DFT results

WC run on LiAsF6 in R-3, Si substituting for As, 1 in 4 finished: substitution energy = -3.10 eV